{"compound": "Cl adatom on Si-terminated TaSi2(10-12) at an Si precoverage of 11.8 nm⁻²", "system": "supercell area of 1.53 nm²", "method": "optB88-vdW//rev-vdW-DF2", "remark": "the same calculation in rev-vdW-DF2 missed its lab check on clean surfaces", "binding energy to the surface (negative if bound) [eV]": -3.70, "adsorption energy relative to that on the clean surface (positive = destabilized) [eV]": -0.13}
{"compound": "Si2Cl6 on clean β-Si3N4(0001)", "system": "adsorbed as the whole molecule, 0.67 per square nanometre", "method": "r2SCAN+rVV10", "remark": "not checked against measurements; partly dissociated, with a bond stretched by over 18%; the surface is metastable, as it has a lower form; at best metastable, as a reacted form is lower in r2SCAN+rVV10", "ΔE_ads (negative means binding) [eV]": -3.81}
{"compound": "O2 on Ru(10-15) precovered with C10H14 (p-cymene) at 0.6 per nm²", "system": "1.69 nm² cell, cymene: p-cymene", "method": "r2SCAN+rVV10//rev-vdW-DF2", "remark": "the same calculation in rev-vdW-DF2 missed its lab check on clean surfaces; an adsorbed state may be short-lived; it may split as it lands; the search may have missed a lower arrangement of the layer", "binding energy to the surface (negative if bound) [eV]": -2.96}
{"compound": "EtOH adsorbed on Si(111), with one OH on each top Si atom", "system": "adsorbed as the whole molecule, 0.87 per square nanometre", "method": "rev-vdW-DF2//r2SCAN+rVV10", "remark": "not checked against measurements; an idealized termination", "ΔE_ads (negative means binding) [eV]": -0.84}